Computed values

PBEsol ΔSCF on r²SCAN+rVV10 geometries predicts that a C atom (bonded to H, 2 C and Ru; one of 7 alike) of intact adsorbed Ru(EtCp)2 on clean Ir(111) surface (coverage 0.98 per nm²) (remark: not checked against measurements; partly dissociated, with a bond stretched by over 18%; at best metastable, as a reacted form is lower) has a core-level C 1s binding-energy shift (relative to C bonded to H, 2 C and Ru in gaseous Ru(EtCp)2, a mean over 7 such atoms, after adding the adsorbate-free surface's work function) of 0.42 eV.

r²SCAN on r²SCAN+rVV10 geometries gives a surface O atom (bonded to H and 2 Hf; donating an H bond to O; level with the adsorbate-free surface's top heavy atom) beside reacted iPrOH (split into C3H7O (on Hf) and H (on O)) on bare, unpassivated (001) surface of the monoclinic polymorph of HfO2 (coverage 0.95 per nm²) (remark: the surface is metastable, as it has a lower form; other products may be lower) a Bader effective charge of oxygen in the ground state of -1.33 e and a net Bader charge of the core-ionized oxygen atom, core-hole charge included of -0.81 e.

r²SCAN with a full core hole predicts that an O atom (neighbours Ga at 1.88 Å (which has 4 O), Zn at 1.94 Å (4 O), Zn at 1.95 Å (4 O), Ga at 2.32 Å (5 O)) in amorphous Ga-Zn-O with Ga:Zn = 1:1 (defect-free, quenched sample 5, 1 eV broadening, energy scale calibrated to ZnO's measured peak) (remark: not checked against measurements; a learned potential made the glass) has an O K-edge absorption intensity at the top of peak 1 of 3 (as a cross section) of 1.40 Mb, a peak absorption cross section at the oxygen K edge (2nd peak out of 3) of 0.56 Mb and an O K-edge absorption cross section at the 3rd of 3 peaks of 0.65 Mb.

r²SCAN ΔSCF on r²SCAN+rVV10 geometries gives a C atom (bonded to H and 2 C; one of 4 alike) of intact adsorbed HfCp(NMe2)3 on clean Si-Co-Si trilayer-terminated CoSi2(111) (coverage 0.91 per nm²) (remark: not checked against measurements; partly dissociated, with a bond stretched by over 18%) an initial-state part of the C 1s shift (relative to C bonded to H, 2 C and Hf in gaseous HfCp(NMe2)3, after adding the adsorbate-free surface's work function) of 0.56 eV.

ωB97X-D3(BJ) predicts that the gas-phase abstraction TiF4 + GeH3 → TiF3 + GeH3F has a r(Ti–F) of the reacting bond in the first reactant of 1.74 Å, a Mayer bond order of the reacting Ti-F bond in the first reactant of 0.98 and a q_Hirshfeld(Ti) in the first reactant of 0.84 e.

DFT-r2SCAN predicts that antipolar o-ZrO2 (Pbca) doped with 3.12 cat.% Sc and with H on 1.56% of the anion sites (stress-free, one quasi-random Zr31ScO63H cell) (remark: not checked against measurements) has a smallest pseudocubic lattice constant of 5.043 Å, an intermediate pseudocubic lattice constant of 5.099 Å and a pseudocubic long-axis length of 5.264 Å.

rev-vdW-DF2 gives CH3OH on the (111) face of rhodium precovered by N,N′-dimethylacetamidinate at 2.5 per nm² (1.57 nm² cell, Me-amd: N,N'-dimethylacetamidinate) (remark: this method missed its lab check on clean surfaces; the clean surface's cell may differ in width; it binds differently on the clean surface) a change in adsorption energy relative to the clean surface (positive = weaker binding) of -0.08 eV.

harmonic transition-state theory on optB88-vdW//rev-vdW-DF2 gives the reaction SiH3Cl* → SiH2Cl* + H* on Si-terminated TaSi2(10-12) precovered with 6.5 I per nm² (1.53 nm² cell) (remark: the same calculation in rev-vdW-DF2 missed its lab check on clean surfaces' barriers; the surface itself rearranges; an adsorbed state may be short-lived; the barrier may be far too high, as the path may not begin at the reactant's lowest pose; the layer rearranges into a higher form than its reference, and a lower one may exist; the search may have missed a lower arrangement of the layer; getting through the layer probably has a higher barrier) a log10 of the forward rate coefficient in s⁻¹ at 200 °C of -2.1, a log10 of the forward rate coefficient in s⁻¹ at 300 °C of 0.1, a log10 of the forward rate coefficient in s⁻¹ at 400 °C of 1.7 and a log₁₀(k_−1/s⁻¹), reverse step, per site with θ = 1 for each reacting adsorbate, T = 300 °C of 11.0.

PBEsol ΔSCF on r²SCAN+rVV10 geometries predicts that an F atom (bonded to Ge of the surface; F-surface Ge 1.79 Å) of reacted XeF2 (split into Xe (with no bond to the surface) and 2 × F (on Ge)) on 2×1-reconstructed Ge(100) slab with both atoms of every dimer singly H-terminated (coverage 0.78 per nm²) (remark: its lab check passed, but had no case like this; other products may be lower) has a F 1s binding energy (referenced to the vacuum level of the adsorbate-free surface, calibrated to one measured line) of 689.15 eV.

r²SCAN ΔSCF on r²SCAN+rVV10 geometries gives an N atom (bonded to 2 H and C, and to Si of the surface; donating 2 H bonds to Cl) of intact adsorbed aniline on Cl-terminated Si0.5Ge0.5(100)-(2×1) (one Cl per dimer atom) (coverage 0.82 per nm²) (remark: one random arrangement of the alloy) a N 1s binding energy (referenced to the vacuum level of the adsorbate-free surface, calibrated to one measured line) of 406.19 eV.

ωB97X-V predicts that the transition state of the gas-phase ligand metathesis of MoBr4 with Al(CH3)3 yielding Mo(CH3)Br3 and Al(CH3)2Br (triplet path, step 2 of 2) has a d(Al–Br) for the bond formed by the reaction of 2.38 Å and a MBO(Al–Br) for the bond formed during the reaction of 0.70.

HSE06 ΔSCF predicts that an N atom (bonded to 4 Si at 1.82 to 1.99 Å; 4.8 Å from the defect's centre; 3.6 Å into the amorphous Si3N4 from the interface at the metal face (0001) of Al0.25Ga0.75N) at an N vacancy (charge +3; 1.2 Å into the amorphous Si3N4 from the interface at the metal face (0001) of Al0.25Ga0.75N) in a stack of Si3N4 on polar Al0.25Ga0.75N surfaces (remark: atoms' shifts narrowly missed their lab check; one small model of the interface) has a N 1s core-level shift relative to the same atom in the defect-free structure of 2.28 eV.

CCSD(T)//ωB97X-D3(BJ) gives electron-impact dissociative attachment of WF4Cl2 gas forming WF3Cl2 and F⁻ (remark: not checked against measurements; some of this molecule's thresholds have a large triples correction) a thermochemical reaction threshold ΔE(0 K) of 1.00 eV.

DFT-r2SCAN predicts that R3m-phase InGaZnO4 doped on the Zn site at Sb/(Sb + Zn) = 11.1 at.% (1.4×10²¹ Sb atoms/cm³) (crystal with Ga and Zn in separate layers, periodic array of neutral dopants, at the undoped r2SCAN lattice, site symmetry m, no spin-orbit coupling) (remark: not checked against measurements) has a computed E_C − E_V of the undoped host of 1.749 eV.

RPBE//rev-vdW-DF2 gives CH3CH(CH2)CH3 elimination from Al(CH3CH(CH2)CH3)3* to Al(CH3CH(CH2)CH3)2* + CH3CH(CH2)CH3* on Al/Sc-terminated Al3Sc(111) with a Cl precoverage of 6.9 per nm² (2.03 nm² cell) (remark: the layer rearranges into a higher form than its reference, and a lower one may exist; the reactant is unbound in this method, so this means little) a forward barrier E_a,fwd, referenced to the adsorbed reactant of 0.89 eV.

ωB97M-V/C-PCM//B3LYP-D4 with no outer waters and a literature proton hydration energy predicts that the aqueous-phase reaction Ce(C2H5O7P2)(H2O)6 → Ce(C2H4O7P2)(H2O)4⁻ + 2 H2O + H⁺ (ligand, in any protonation state: 1-hydroxyethane-1,1-diphosphonate) (remark: the same calculation in ωB97M-V/SMD missed its lab check) has an acid dissociation constant (pKa) at 25 °C of 14.9.

RPBE//rev-vdW-DF2 gives Si2Cl6* → 2 SiCl3* on Si-terminated tetragonal MoSi2(112) with 6.5 Cl/nm² preadsorbed (1.24 nm² cell) (remark: the surface itself rearranges; the layer rearranges into a higher form than its reference, and a lower one may exist; may include a further rebuilding of the surface; a lower path, on which other bonds change too, may exist; the clean surface's value is doubtful) a ΔΔE_TS (covered − clean, each vs. gas phase) of 4.53 eV.

LAK on r²SCAN geometries predicts that an O atom (bonded to 2 In and 1 Ga; 3.82 Å from the defect) at interstitial H (charge -1; as a hydroxyl; nearest metals Ga at 2.4 Å, In at 2.7 Å, In at 2.8 Å, Ga at 3.0 Å and Ga at 3.1 Å) in amorphous In-Ga-O with In:Ga = 1:1 (remark: such values missed their lab check; a learned potential made the glass; it may ionize in a larger cell; metals trap two of the electrons, and in HSE06 such forms are almost never as stable as charge +1) has a C_Q(¹⁷O) of 4.43 MHz.

PBEsol on r²SCAN geometries predicts that an extra Ta atom in amorphous Ta40W35Si25 (relaxed from the largest voids, mean over sites) (remark: the same calculation in r2SCAN missed its lab check; a learned potential made the glass; other atoms move most in some hops; some hops don't start from their lowest state; the glass settled further at some sites; single hops understate the barrier to diffusion) has an activation energy of the lowest-barrier elementary jump of 1.47 eV.

optB88-vdW//rev-vdW-DF2 gives Co(iPr-amd)2 adsorbed on Co/Si-terminated CoSi(100) precovered with 14.1 Si per nm² (1.56 nm² cell, iPr-amd: N,N'-diisopropylacetamidinate) (remark: the same calculation in rev-vdW-DF2 missed its lab check on clean surfaces) a chemisorption or physisorption energy (negative if bound) of -2.57 eV.

r²SCAN ΔSCF on r²SCAN+rVV10 geometries gives an F atom (bonded to C; one of 4 alike) of intact adsorbed hexafluorobutadiene on clean anatase TiO2(101) surface (coverage 0.86 per nm²) (remark: its lab check passed, but had no case like this; at best metastable, as a reacted form is lower) a F 1s binding energy (referenced to the vacuum level of the adsorbate-free surface, calibrated to one measured line) of 694.48 eV.

DD-RSH-CAM predicts that an interstitial Ni atom in C-type yttrium oxide (remark: a lower state may be missing; less sure for a partly filled d or f shell; a charge may not be stable; the carriers may be the host's own; the host's gap may be too wide; this method missed its lab check) has a (2-/3-) thermodynamic transition level above the valence band edge of 7.01 eV and a (2-/3-) thermodynamic transition level below the conduction band edge of 0.07 eV.

HISS predicts that interstitial H next to interstitial O in bixbyite In2O3 [Ia-3] (net spin 1 μB at charge +2 and 0 μB at charge +1, in a metastable form at charge +2) (remark: the pair isn't bound at some charges) has a mass-weighted displacement ΔQ between charge states +2 and +1 of 3.12 amu^½ Å and a ΔR_max between charge states +2 and +1 of 0.44 Å.

HISS + one-dimensional multiphonon theory with HSE06 coupling gives Al on Sn's site in rutile SnO2 [P42/mnm] (net spin 1 μB at charge 0 and 0 μB at charge -1) (remark: the carrier changes its orbital on the way; other routes probably dominate; such values missed their lab check badly, and real capture can be far faster) a direct NMP electron capture cross section, 300 K, charge state 0 of 2.7e-22 cm².